Simulation summary

Within HSE06, CsAgCl2 (Cmce) is found to have a theoretical band gap of 3.86 eV. When CsAgCl2 (Cmcm) is measured, the optical gap is 4.38 eV (powder, indirect, microcrystals grown with NaCl additive (Na/Ag = 0.5), Tauc plot).

FePdOCl3 (P21/m) was studied in HSE06, where its theoretical band gap equals 2.20 eV.

Within HSE06, ZnSr2O2I2 (Cmce, #64) is found to have a theoretical band gap of 3.60 eV.

Within HSE06, K3Sb7 (P63mc, #186) is found to have a theoretical band gap of 1.84 eV.

Within r2SCAN+D4, P2SeS (Ama2, #40) is found to have a theoretical band gap of 2.68 eV.

RhNbO4 (P-421m) was studied in DD-r2SCANH with spin-orbit coupling, where its theoretical band gap equals 2.44 eV.

Within r2SCAN+D3, AuTeI (P21/c, #14) is found to have a theoretical band gap of 1.08 eV. In the lab, AuTeI (P21/c) shows an optical gap of 0.9 eV (approximate value, spectral reflectance).

BiLaBa4Se4 (P4/nmm, #129) was studied in GGA-PBE, where its theoretical band gap equals 0.00 eV.

Fe2Ba2O5 (C2, #5) was studied in HSE06, where its theoretical band gap equals 4.08 eV.

Er2Ba3O6 (C2/m, #12) was studied in HSE06 (remark: 4f levels left out), where its theoretical band gap equals 4.24 eV.

Cu2K2CsCl7 (Ccce, #68) was studied in r2SCAN+rVV10, where its theoretical band gap equals 0.67 eV.

ScPt2Sn2 (P63/mmc) was studied in r²SCAN, where its theoretical band gap equals 0.00 eV.